Calculated properties

one-shot HSE06 on r2SCAN+rVV10 orbitals and geometries run on a free-standing (101) film of 5 cation layers cut from tetragonal (P42/nmc) ZrO2, indexed on a 3.6 × 3.6 × 5.2 Å cell, with 1 × (O replaced by 2 Cl) on each face per 45 Å² cell (remark: not checked against measurements) finished: surface formation energy (mean of both faces, relative to the crystal and free HCl and H2O at 0 K) = 0.45 J/m2, E_form referenced to monoclinic P21/c bulk and free molecular HCl and H2O at 0 K = 223.1 meV per cation, ΔE_bulk of the parent phase relative to the m-phase (P21/c) = 96.6 meV per cation, ΔE per O → 2 Cl exchange vs. the bare slab (HCl in, H2O out, negative if favorable) = -2.027 eV, ionisation energy change ΔIE from the bare film (bulk band-edge reference, two-face average) = 1.11 eV
LDA on r2SCAN+rVV10 geometries run on unsupported 8-cation-layer (110) slab cleaved from ferroelectric o-Hf0.5Zr0.5O2 (Pca21), polar axis c, Hf and Zr in alternate planes, in-plane lattice relaxed, with areas as cut, bare (remark: not checked against measurements) finished: surface formation energy (mean of both faces) = 1.78 J/m2, energy with respect to the bulk monoclinic (P21/c) phase = 555.8 meV per cation, ΔE_bulk of the parent phase relative to the m-phase (P21/c) = 43.9 meV per cation, absolute vacuum-level difference between the two surfaces = 0.00 eV
r2SCAN on r2SCAN+rVV10 geometries run on a free-standing (-101) film of 8 cation layers cut from monoclinic (P21/c) HfO2, with 3 NH3 taken up on each face per 35 Å² cell (remark: not checked against measurements) finished: surface formation energy (mean of both faces, relative to the crystal and free NH3 at 0 K) = 0.32 J/m2, ΔE vs. bulk m-phase (P21/c) and free NH3 at 0 K = 87.3 meV per cation, mean NH3 uptake energy per molecule, relative to the adsorbate-free film (negative if downhill) = -0.933 eV
PBEsol on r2SCAN+rVV10 geometries run on unsupported 6-cation-layer slab model of the brookite TiO2 (001) surface, indexed on a 9.2 × 5.4 × 5.1 Å cell, in-plane lattice relaxed, with areas as cut, bare (remark: not checked against measurements) finished: surface formation energy (mean of both faces) = 1.02 J/m2, absolute vacuum-level difference between the two surfaces = 0.00 eV
rev-vdW-DF2 run on Rh2Si(012) slab (space group Pnma), outer planes as cut: Rh/Rh/Rh/Rh at depths of 0.0/0.1/0.7/0.8 Å, axes: 5.5 × 3.9 × 7.4 Å (remark: not checked against measurements) finished: surface formation energy (at mid-range chemical potentials) = 2.68 J/m2, surface formation energy (Si-poor limit) = 2.55 J/m2, surface formation energy (Si-rich limit) = 2.80 J/m2